With HSE06 on r2SCAN geometries, we obtain for an O atom (bonded to 2 Ga and 1 Zn; 3.98 Å from the defect) at an O vacancy holding one H (charge -1; as H on metal; the missing O was bonded to 2 In and 1 Ga; nearest metals Ga at 1.8 Å, In at 2.2 Å, Zn at 2.7 Å, Ga at 3.0 Å and In at 3.2 Å) in reduced-density amorphous InGaZnO$_{4}$ (ρ = 4.75 g cm⁻³) (remark: such values missed their lab check; a learned potential made the glass; it may ionize in a larger cell; metals trap two of the electrons, and in HSE06 such forms are almost never as stable as charge +1) a ¹⁷O C_Q of 4.91 MHz.